{"compound": "monoclinic Li2Ga2S3Se", "space_group": "C2, No. 5", "system": "[001], [010] shear strain component = +2.25%", "method": "SevenNet-0 (machine-learned potential)", "strain energy [meV/atom]": 0.700, "shear stress [GPa]": 0.467}
{"compound": "trigonal B4P2AsSb", "space_group": "P3m1, No. 156", "method": "GFN1-xTB (tight binding)", "C44 [GPa]": 92.17, "ν_VRH": 0.189, "H_V (empirical estimate) [GPa]": 17.66, "longitudinal sound speed in the polycrystalline material [km s⁻¹]": 8.068, "transverse wave speed c_T in a polycrystalline solid [km s⁻¹]": 4.996, "Θ_D (elastic) [K]": 691.1}